{"compound": "CaMgHfGe2", "space_group": "Cmmm", "system": "+1% biaxial strain in the (001) plane", "method": "MACE-MPA-0 (machine-learned potential)", "atomic volume [A^3/atom]": 21.1}